DFT results

[PBE0-D3(BJ)//ωB97X-D3(BJ)] the gas-phase dissociative ionization e⁻ + GeH2(PMe3) → GeH2⁺ (as loosely held pieces) + PMe3 + 2 e⁻ (remark: not checked against measurements): thermochemical threshold energy at 0 K = 10.43 eV
[B2GP-PLYP-D3(BJ)//ωB97X-D3(BJ)] gas-phase dissociative ionization e⁻ + MoCl3(OEt) → MoCl2(OEt)⁺ + Cl + 2 e⁻ (remark: not checked against measurements): thermochemical threshold energy at 0 K = 11.17 eV
[r²SCAN-D4//ωB97X-D3(BJ)] the gas-phase dissociative ionization e⁻ + AuCl2 → AuCl⁺ + Cl + 2 e⁻ (remark: not checked against measurements): thermochemical threshold energy at 0 K = 13.29 eV
[ωB97M-V//ωB97X-D3(BJ)] gas-phase dissociative electron attachment e⁻ + BMe2(NMe2) → BMe2 + NMe2⁻ (remark: not checked against measurements): thermochemical threshold energy at 0 K = 4.84 eV
[B2GP-PLYP-D3(BJ)//ωB97X-D3(BJ)] gas-phase negative ion formation via e⁻ + CF3OCF3 → CF3OCF2 + F⁻, parent molecule: bis(trifluoromethyl) ether (remark: not checked against measurements): thermochemical threshold energy at 0 K = 1.91 eV
[ωB97M-V//ωB97X-D3(BJ)] gas-phase dissociative electron attachment e⁻ + TaCl5(SMe2) → TaCl5⁻ + Me2S (remark: not checked against measurements): thermochemical threshold energy at 0 K = -1.79 eV
[CCSD(T)//ωB97X-D3(BJ)] gas-phase dissociative electron attachment e⁻ + BH2Me → BHMe + H⁻ (remark: not checked against measurements): thermochemical threshold energy at 0 K = 3.71 eV
[PBE0-D3(BJ)//ωB97X-D3(BJ)] electron-induced loss of a singly charged chlorine cation from gas-phase TeHCl leaving neutral TeH and 2 free electrons (remark: not checked against measurements): thermochemical threshold energy at 0 K = 15.49 eV
[r²SCAN-D4//ωB97X-D3(BJ)] the gas-phase ion-pair formation e⁻ + CF2BrI → CFBrI⁺ + F⁻ + e⁻ (remark: not checked against measurements): thermochemical threshold energy at 0 K = 9.21 eV
[r²SCAN-D4//ωB97X-D3(BJ)] gas-phase ion-pair formation e⁻ + Ru(C4H6)(CO) → Ru(CO)⁻ + 1,3-C4H6⁺ + e⁻, ligand: butadiene (remark: not checked against measurements): thermochemical threshold energy at 0 K = 10.10 eV
[CCSD(T)//ωB97X-D3(BJ)] the gas-phase dissociative ionization e⁻ + TaO(NH2) → TaO + NH2⁺ + 2 e⁻ (remark: not checked against measurements): thermochemical threshold energy at 0 K = 15.17 eV
[r²SCAN-D4//ωB97X-D3(BJ)] gas-phase dissociative electron attachment e⁻ + GeH3(OSiMe3) → GeH2(OSiMe3) + H⁻ (remark: not checked against measurements): thermochemical threshold energy at 0 K = 2.71 eV
[PBE0-D3(BJ)//ωB97X-D3(BJ)] gas-phase dissociative electron attachment e⁻ + ZnMe(dmae) → ZnMe + dmae⁻, dmae: 2-dimethylaminoethoxo (remark: not checked against measurements): thermochemical threshold energy at 0 K = 2.36 eV
[B2GP-PLYP-D3(BJ)//ωB97X-D3(BJ)] ion-pair production in the gas phase (e + Ru(CO)(PH3) → CO⁺ + Ru(PH3)⁻ + e) (remark: not checked against measurements; a ground state's spin is unsure): thermochemical threshold energy at 0 K = 15.74 eV
[r²SCAN-D4//ωB97X-D3(BJ)] dissociative attachment process e + Si(O)H → O + SiH⁻ in the gas phase (remark: not checked against measurements): thermochemical threshold energy at 0 K = 4.77 eV
[PBE0-D3(BJ)//ωB97X-D3(BJ)] the gas-phase ion-pair formation e⁻ + InCl2(NMe2) → InCl(NMe2)⁺ (as loosely held pieces) + Cl⁻ + e⁻ (remark: not checked against measurements): thermochemical threshold energy at 0 K = 5.52 eV